Computed values

| crystal | symmetry | system | method | work function φ [eV] |
|---|---|---|---|---|
| Sn2Te3 | R-3m | sheet, 3 layers | HSE06 | 4.93 |
| trigonal Hf₂PdNi₃Al₂ (11-20) | No. 156 | 10.2 Å film | LDA | 4.64 |
| cubic RuPdGa₂ (110) | No. 225 | 10.7 Å film | LDA | 5.09 |
| tetragonal TiAgAl₂ (100) | No. 119 | 5.8 Å film | PBEsol+SOC | 4.15 |